Compound & Symmetry & System & Theory & Remark & Result \\
\hline
SnGePb4 & Cm & at p = 2 GPa & r²SCAN & - & lattice constant a 15.45 Å; lattice constant b 4.610 Å; lattice constant c 6.614 Å; density 7.960 g/cm³; mean distance to the nearest neighbour 2.741 Å; shortest distance from Pb to its first shell of neighbours 2.705 Å \\
ZrTaI6 & P-31m & - & PET-OMat-S (machine-learned potential) & doubtful: it includes the strain energy of another functional's geometry & formation energy -0.79 eV/atom \\
NiAg2Cu2Ir2 & P1 & Cm configuration, 46% heteroatomic pairs & r²SCAN & doubtful: the average over energy may be far from the value at the Fermi level itself, and can even change the other way & density of states within about 0.4 eV of the Fermi level 0.784 states/eV per atom \\
SrCuPb & P63/mmc & using the SrCuGe cell parameters & GGA-PBEsol & - & bulk modulus 102 GPa \\
Mo3Ru3AgAl & Pmm2 & - & r²SCAN & - & lattice constant a 4.890 Å; lattice constant b 4.998 Å; lattice constant c 4.873 Å; density 10.12 g/cm³; mean distance to the nearest neighbour 2.457 Å \\
Sn5S3SeTe & R3m & - & r²SCAN & doubtful: the gap is so narrow that the bands may be inverted & hole mass (harmonic mean over directions) 0.221 m_e \\
Ca2MnI6 & R-3 & - & SCAN & doubtful: it includes the strain energy of another functional's geometry & formation energy -1.63 eV/atom \\
Mn7LiCu4 & Pmm2 & - & r²SCAN & - & density of states within about 0.4 eV of the Fermi level 0.781 states/eV per atom; spin polarisation near the Fermi level 5.53 %; largest spin moment on one atom 3.338 μB \\
Ag2ZnCl4 & Fmm2 & - & r²SCAN & doubtful: it includes the strain energy of another functional's geometry & energy relative to the I-4 order 3.126 meV/atom \\
BaAs & P-6m2 & - & r²SCAN & - & formation energy -1.26 eV/atom \\
Mg4MnCd3S4Te4 & Cm & uniaxial strain ∥ [010]: +3% & AM05 & - & calculated band gap 1.36 eV \\
VPdN2 & I-42d & - & PET-OMat-S (machine-learned potential) & - & volume 12.1 Å³/atom \\